Calculated properties

delta′-dititanium nitride, indium dopant on a titanium site (InTi), sublattice concentration 1/20 | r²SCAN+SOC | density of states within about 0.4 eV of the Fermi level 0.508 states/eV per atom
Ru₄VZr₅(1 0 1) (P4/mmm), t_film = 12.7 Å | HSE | calculated band gap 0.00 eV